DFT results

When interstitial Au diffusion in theta-aluminum(III) oxide (path: the lowest for long-range travel along one line, charge +1) is calculated with r²SCAN (remark: a rival form or path lies close; not checked against measurements), the lowest principal component of the activation elastic dipole tensor, transition state minus the orientation average of the ground state (positive if the crystal expands) is -4.4 eV, the middle eigenvalue of ΔP = P_saddle − ⟨P_ground state⟩, with ⟨ ⟩ the average over orientations (positive for lattice expansion) is 1.9 eV and the maximum eigenvalue of the elastic dipole difference P_saddle − ⟨Pgs⟩, with ⟨ ⟩ the average over orientations (positive = expansive) is 7.8 eV. When Y migration by the vacancy mechanism in BN (F-43m) (path: the lowest for long-range travel, on B's site, paired with a vacancy of B, charge -3) is calculated with HSE06 (remark: not checked against measurements), the lowest principal component of the activation elastic dipole tensor, transition state minus the orientation average of the ground state (positive if the crystal expands) is -24.7 eV, the middle eigenvalue of ΔP = P_saddle − ⟨P_ground state⟩, with ⟨ ⟩ the average over orientations (positive for lattice expansion) is 4.7 eV and the maximum eigenvalue of the elastic dipole difference P_saddle − ⟨Pgs⟩, with ⟨ ⟩ the average over orientations (positive = expansive) is 26.2 eV. When interstitial Ta diffusion in cubic boron monoarsenide (No. 216) (path: the lowest for long-range travel, charge +1) is calculated with HSE06 (remark: not checked against measurements), the lowest principal component of the activation elastic dipole tensor, transition state minus the orientation average of the ground state (positive if the crystal expands) is -10.2 eV, the middle eigenvalue of ΔP = P_saddle − ⟨P_ground state⟩, with ⟨ ⟩ the average over orientations (positive for lattice expansion) is 0.8 eV and the maximum eigenvalue of the elastic dipole difference P_saddle − ⟨Pgs⟩, with ⟨ ⟩ the average over orientations (positive = expansive) is 19.2 eV. When interstitial Be diffusion in CaF2 (calcium difluoride) (No. 225) (path: the lowest for long-range travel, charge +2) is calculated with HSE06 (remark: a rival form or path lies close; not checked against measurements), the lowest principal component of the activation elastic dipole tensor, transition state minus the orientation average of the ground state (positive if the crystal expands) is -3.7 eV, the middle eigenvalue of ΔP = P_saddle − ⟨P_ground state⟩, with ⟨ ⟩ the average over orientations (positive for lattice expansion) is 0.7 eV and the maximum eigenvalue of the elastic dipole difference P_saddle − ⟨Pgs⟩, with ⟨ ⟩ the average over orientations (positive = expansive) is 3.5 eV. When Cl migration by the vacancy mechanism in wurtzite BeO (P63mc) (path: the lowest for long-range travel within one plane, on O's site, paired with a vacancy of O, charge +1) is calculated with PBEsol (remark: a rival form or path lies close; not checked against measurements), the lowest principal component of the activation elastic dipole tensor, transition state minus the orientation average of the ground state (positive if the crystal expands) is 0.7 eV, the middle eigenvalue of ΔP = P_saddle − ⟨P_ground state⟩, with ⟨ ⟩ the average over orientations (positive for lattice expansion) is 4.8 eV and the maximum eigenvalue of the elastic dipole difference P_saddle − ⟨Pgs⟩, with ⟨ ⟩ the average over orientations (positive = expansive) is 13.6 eV. We ran HSE06 on interstitial S diffusion in ZnO (zinc monoxide) (path: the lowest for long-range travel, charge 0) (remark: a rival form or path lies close; not checked against measurements) and found that its lowest principal component of the activation elastic dipole tensor, transition state minus the orientation average of the ground state (positive if the crystal expands) is -3.5 eV, its middle eigenvalue of ΔP = P_saddle − ⟨P_ground state⟩, with ⟨ ⟩ the average over orientations (positive for lattice expansion) is -2.7 eV and its maximum eigenvalue of the elastic dipole difference P_saddle − ⟨Pgs⟩, with ⟨ ⟩ the average over orientations (positive = expansive) is 5.6 eV. When diffusion of the Sc(Mg)-V(Mg) complex in MgO (magnesium monoxide) (path: the lowest for long-range travel, charge -1) is calculated with PBEsol (remark: not checked against measurements), the lowest principal component of the activation elastic dipole tensor, transition state minus the orientation average of the ground state (positive if the crystal expands) is -3.7 eV, the middle eigenvalue of ΔP = P_saddle − ⟨P_ground state⟩, with ⟨ ⟩ the average over orientations (positive for lattice expansion) is -1.3 eV and the maximum eigenvalue of the elastic dipole difference P_saddle − ⟨Pgs⟩, with ⟨ ⟩ the average over orientations (positive = expansive) is 18.1 eV. When Al migration by the interstitial mechanism in zinc-blende ZnS (F-43m) (path: the lowest for long-range travel, charge +1) is calculated with HSE06 (remark: a rival form or path lies close; not checked against measurements), the lowest principal component of the activation elastic dipole tensor, transition state minus the orientation average of the ground state (positive if the crystal expands) is -2.3 eV, the middle eigenvalue of ΔP = P_saddle − ⟨P_ground state⟩, with ⟨ ⟩ the average over orientations (positive for lattice expansion) is -0.4 eV and the maximum eigenvalue of the elastic dipole difference P_saddle − ⟨Pgs⟩, with ⟨ ⟩ the average over orientations (positive = expansive) is 11.8 eV. We ran r²SCAN on diffusion of the Zn(Ta)-V(Ta) complex in α-elemental tantalum (path: the lowest for long-range travel) (remark: a rival form or path lies close; the same calculation in PBEsol missed its lab check) and found that its lowest principal component of the activation elastic dipole tensor, transition state minus the orientation average of the ground state (positive if the crystal expands) is -2.7 eV, its middle eigenvalue of ΔP = P_saddle − ⟨P_ground state⟩, with ⟨ ⟩ the average over orientations (positive for lattice expansion) is 1.7 eV and its maximum eigenvalue of the elastic dipole difference P_saddle − ⟨Pgs⟩, with ⟨ ⟩ the average over orientations (positive = expansive) is 2.2 eV. We ran r²SCAN on interstitial Ca diffusion in Si2N2O (disilicon dinitride oxide) (No. 36) (path: the lowest for long-range travel along one line, charge +2) (remark: not checked against measurements) and found that its lowest principal component of the activation elastic dipole tensor, transition state minus the orientation average of the ground state (positive if the crystal expands) is -3.4 eV, its middle eigenvalue of ΔP = P_saddle − ⟨P_ground state⟩, with ⟨ ⟩ the average over orientations (positive for lattice expansion) is -0.9 eV and its maximum eigenvalue of the elastic dipole difference P_saddle − ⟨Pgs⟩, with ⟨ ⟩ the average over orientations (positive = expansive) is 10.0 eV. We ran HSE06 on Au migration by the interstitial mechanism in ZrSiO4 (I41/amd) (path: the lowest for long-range travel along one line, charge +1) (remark: not checked against measurements) and found that its lowest principal component of the activation elastic dipole tensor, transition state minus the orientation average of the ground state (positive if the crystal expands) is -2.2 eV, its middle eigenvalue of ΔP = P_saddle − ⟨P_ground state⟩, with ⟨ ⟩ the average over orientations (positive for lattice expansion) is -1.2 eV and its maximum eigenvalue of the elastic dipole difference P_saddle − ⟨Pgs⟩, with ⟨ ⟩ the average over orientations (positive = expansive) is 2.4 eV. When Co migration by the interstitial mechanism in HfSiO4 (I41/amd) (path: the lowest for long-range travel along one line, charge 0) is calculated with DD-r²SCAN (remark: a rival form or path lies close; the supercell may bias an open shell's anisotropy; not checked against measurements), the lowest principal component of the activation elastic dipole tensor, transition state minus the orientation average of the ground state (positive if the crystal expands) is -3.5 eV, the middle eigenvalue of ΔP = P_saddle − ⟨P_ground state⟩, with ⟨ ⟩ the average over orientations (positive for lattice expansion) is -1.2 eV and the maximum eigenvalue of the elastic dipole difference P_saddle − ⟨Pgs⟩, with ⟨ ⟩ the average over orientations (positive = expansive) is 6.4 eV. We ran r²SCAN on K migration by the interstitial mechanism in cubic Sc2O3 (Ia-3) (path: the lowest for long-range travel, charge +1) (remark: a rival form or path lies close; not checked against measurements) and found that its lowest principal component of the activation elastic dipole tensor, transition state minus the orientation average of the ground state (positive if the crystal expands) is -1.0 eV, its middle eigenvalue of ΔP = P_saddle − ⟨P_ground state⟩, with ⟨ ⟩ the average over orientations (positive for lattice expansion) is 6.7 eV and its maximum eigenvalue of the elastic dipole difference P_saddle − ⟨Pgs⟩, with ⟨ ⟩ the average over orientations (positive = expansive) is 13.2 eV. We ran r²SCAN on diffusion of the Se(P)-V(P) complex in GaP (gallium monophosphide) (path: the lowest for long-range travel, charge -2) (remark: a rival form or path lies close; not checked against measurements) and found that its lowest principal component of the activation elastic dipole tensor, transition state minus the orientation average of the ground state (positive if the crystal expands) is -21.7 eV, its middle eigenvalue of ΔP = P_saddle − ⟨P_ground state⟩, with ⟨ ⟩ the average over orientations (positive for lattice expansion) is 8.3 eV and its maximum eigenvalue of the elastic dipole difference P_saddle − ⟨Pgs⟩, with ⟨ ⟩ the average over orientations (positive = expansive) is 9.1 eV.